Within TASK on r2SCAN geometries, ZnSe:In (F-43m, N_In = 6.9×10²⁰ cm⁻³, 3.12% of Zn sites) (periodic charge-neutral doping, pristine r2SCAN lattice constants, SOC not included) (remark: not checked against measurements; its carriers are neither clearly free nor bound) is found to have a calculated mean energy of the majority-spin impurity band in the gap (above the valence band edge) of 2.57 eV, a calculated bottom of the majority-spin impurity band in the gap (above the valence band edge) of 2.27 eV, a calculated top of the majority-spin impurity band in the gap (above the valence band edge) of 2.63 eV, a filling of the majority-spin impurity band in the gap of 100 %, a share on In of the majority-spin impurity band in the gap of 33 % and a share on In's neighbors of the majority-spin impurity band in the gap of 51 %.
Within LAK on r2SCAN geometries, silicon (space group Fd-3m) with a substitutional magnesium concentration of 1.5×10²¹ atoms/cm³ (3.12 at.%) (periodic charge-neutral doping, pristine r2SCAN lattice constants, SOC not included) (remark: not checked against measurements; its carriers are neither clearly free nor bound; the valence band edge is ill-defined) is found to have a calculated mean energy of the majority-spin impurity band in the gap (above the valence band edge) of 0.13 eV, a calculated bottom of the majority-spin impurity band in the gap (above the valence band edge) of -0.13 eV, a calculated top of the majority-spin impurity band in the gap (above the valence band edge) of 0.52 eV, a filling of the majority-spin impurity band in the gap of 60 %, a share on Mg of the majority-spin impurity band in the gap of 6 % and a share on Mg's neighbors of the majority-spin impurity band in the gap of 40 %.
Within TASK on r2SCAN geometries, AlSb (F-43m) with C on 6.25% of the Al sites (1.1×10²¹ cm⁻³) (periodic array of neutral dopants, at the undoped r2SCAN+rVV10 lattice, no spin-orbit coupling) (remark: not checked against measurements) is found to have a calculated mean energy of the majority-spin impurity band in the gap (above the valence band edge) of 0.83 eV, a calculated bottom of the majority-spin impurity band in the gap (above the valence band edge) of 0.47 eV, a calculated top of the majority-spin impurity band in the gap (above the valence band edge) of 0.93 eV, a filling of the majority-spin impurity band in the gap of 92 %, a share on C of the majority-spin impurity band in the gap of 17 % and a share on C's neighbors of the majority-spin impurity band in the gap of 52 %.